First-principles data

- InGaZnO<sub>4</sub> (amorphous), O atom (bonded to 2 In and 1 Ga; 3.77 Å from the defect) at interstitial H (charge -1; as H on metal; nearest metals In at 1.7 Å, Ga at 1.9 Å, Ga at 2.9 Å, In at 3.4 Å and In at 3.5 Å): HSE06 on r2SCAN geometries (remark: such values missed their lab check; a learned potential made the glass; usually not the lowest form at this charge) ¹⁷O C_Q 6.46 MHz